DFT results

Formula & Space group & Functional & Result \\
\hline
monoclinic NiTa2Ge2 & C2/m, No. 12 & v2-sregTM & DOS within ~0.2 eV of EF 0.245 states/eV per atom \\
rhombohedral CaTiH4 & R-3m, No. 166 & r2SCAN meta-GGA & DOS within ~0.2 eV of EF 0.277 states/eV per atom; Voigt–Reuss–Hill shear modulus 54.34 GPa; E_VRH 133.9 GPa; elastic modulus C11 146.6 GPa; elastic modulus C12 53.95 GPa; elastic modulus C13 41.00 GPa \\
tetragonal MgTaCo4Ga2 & P4/mmm, No. 123 & LAK & DOS within ~0.2 eV of EF 0.529 states/eV per atom; electron spin polarization in an energy window around EF 21.18 %; maximum local spin moment 0.733 μB \\
cubic CoNi7 & Fm-3m, No. 225 & TASK & DOS within ~0.2 eV of EF 1.348 states/eV per atom; electron spin polarization in an energy window around EF -83.27 %; maximum local spin moment 2.065 μB \\